{"formula": "lutetium cobalt hydride (LuCoH3)", "sg": "Cmcm, no. 63", "xc": "r2SCAN", "largest atomic moment [μB]": 0.98, "magnetisation [T]": 0.00, "lead of parallel spins over the best other order [meV per magnetic atom]": -108}
{"formula": "H6 I1 N1 Si1", "sg": "Pmn21, no. 31", "xc": "r²SCAN+D4", "net moment [μB/atom]": 0.00}
{"formula": "BaNb3Sn5 intermetallic", "sg": "P6/mmm, no. 191", "case": "no spin", "xc": "r2SCAN", "energy of formation [eV/atom]": -0.30}
{"formula": "Br7 Nb3 S1", "sg": "P3m1, no. 156", "xc": "HSE06", "theoretical band gap [eV]": 1.60}
{"formula": "thallium copper cobalt chloride (Tl2CuCoCl6)", "sg": "Cmc21, no. 36", "xc": "r²SCAN+U", "energy of formation [eV/atom]": -0.99}
{"formula": "Se1 Te1 W1", "sg": "Cm, no. 8", "xc": "HSE06", "theoretical least direct gap [eV]": 1.58}
{"formula": "erbium manganese silicide (ErMnSi)", "sg": "Pnma, no. 62", "xc": "r2SCAN", "remark": "4f levels left out", "theoretical band gap [eV]": 0.00}
{"formula": "nickel manganese oxide (Ni2Mn3O8)", "sg": "C2/m, no. 12", "xc": "r²SCAN+U", "theoretical band gap [eV]": 1.83}